DFT results

corundum-type Ga$_{2}$O$_{3}$, Mg substitutional on Ga (MgGa)
functional: DD-RSH-CAM
(+/0) defect level above the top of the valence band: 1.72 eV
(+/0) defect level below the bottom of the conduction band: 4.16 eV
(0/-) defect level above the top of the valence band: 1.81 eV
(0/-) defect level below the bottom of the conduction band: 4.07 eV
measured: Ga2O3 (β, C2/m): defect level above the valence band 1.1 eV (single crystal, for Mg, acceptor (0/-), level assumed equal to activation energy, resistivity activation energy), defect level above the valence band 1.05 eV (for Mg, acceptor, peak specific to Mg doping, approximate, PICTS)

SrNb$_{4}$O$_{11}$ (space group P6$_{3}$22), O vacancy (VO), atomic position 12i: 0.06, 0.44, 0.65
functional: DD-RSH-CAM
remark: further charges may be stable
(2+/+) defect level above the top of the valence band: 4.39 eV
(2+/+) defect level below the bottom of the conduction band: 0.71 eV

Ba3Ti2O7 (space group Fmm2), interstitial H
functional: r2SCAN with HSE06 band edges
(+/-) defect level above the top of the valence band: 3.28 eV
(+/-) defect level below the bottom of the conduction band: 0.59 eV

Sr3Te2S (space group I4/mmm), La on Sr's site, site 4e at 0 0 0.34
functional: r2SCAN+rVV10 with HSE06 band edges
remark: further charges may be stable
(+/0) defect level above the top of the valence band: 2.48 eV
(+/0) defect level below the bottom of the conduction band: 0.03 eV

hafnon (HfSiO$_{4}$), complex formed by a N substitutional on O and a Ti substitutional on Hf (NO–TiHf)
functional: PBE0
(3+/2+) defect level above the top of the valence band: 1.56 eV
(2+/+) defect level above the top of the valence band: 1.71 eV
(+/0) defect level above the top of the valence band: 2.22 eV
(0/-) defect level above the top of the valence band: 2.61 eV
(-/2-) defect level above the top of the valence band: 5.24 eV
(2-/3-) defect level above the top of the valence band: 7.49 eV

YBiSe$_{3}$ (space group P2$_{1}$/m), interstitial H atom (H$_{\mathrm{i}}$)
functional: DD-RSH-CAM
(+/-) defect level above the top of the valence band: 1.54 eV
(+/-) defect level below the bottom of the conduction band: 0.51 eV

BaPd2S4 (space group P21/m), F on S's site, site 2e at 0.8 0.25 0.51
functional: r2SCAN with HSE06 band edges
(+/0) defect level above the top of the valence band: 0.16 eV
(+/0) defect level below the bottom of the conduction band: 1.62 eV
(0/-) defect level above the top of the valence band: 0.93 eV
(0/-) defect level below the bottom of the conduction band: 0.85 eV

Be$_{2}$SnGeP$_{4}$ (space group I$\bar{4}$), Sb substitutional on Ge (SbGe)
functional: r2SCAN with HSE06 band edges
remark: further charges may be stable
(+/0) defect level above the top of the valence band: 1.32 eV
(+/0) defect level below the bottom of the conduction band: 0.31 eV